Simulation summary

According to PBE+D3, wurtzite BeTe [P63mc] has an E_f of -0.20 eV atom⁻¹.